splitting of MoO₂(C₂H₅)F* into co-products MoO₂F* and C₂H₅* on the (110) face of molybdenum by optB88-vdW//rev-vdW-DF2 (remark: the same calculation in rev-vdW-DF2 missed its lab check) -> activation barrier relative to the adsorbed reactant 0.36 eV
elementary step *CO → *C + *O on Rh(111) in the presence of 6.0 preadsorbed CO per nm², lateral cell area: 1.01 nm² by optB88-vdW//rev-vdW-DF2 (remark: the same calculation in rev-vdW-DF2 missed its lab check on clean surfaces' barriers) -> activation barrier relative to the adsorbed reactant 3.01 eV, Ea of the reverse step, with the products adsorbed apart as the reference 1.59 eV, transition-state energy relative to the gas-phase reactant 1.14 eV, ETS(covered) − ETS(clean), both relative to the gas phase 0.31 eV
the reaction cyclo[C(CH(CH2)2)CHCC(CH3)(O)CHCH]* → cyclo[C(CH(CH2)2)CCHC(CH3)(O)CCH]* + H* on Ru(10-15) by RPBE//rev-vdW-DF2 -> activation barrier relative to the adsorbed reactant 0.79 eV
decomposition of adsorbed IrO(hfac) to adsorbed IrO and adsorbed hfac on Ir(211), hfac: hexafluoroacetylacetonate by rev-vdW-DF2 (remark: this method missed its lab check; the saddle is mainly another motion than the bond's breaking) -> activation barrier relative to the adsorbed reactant 0.54 eV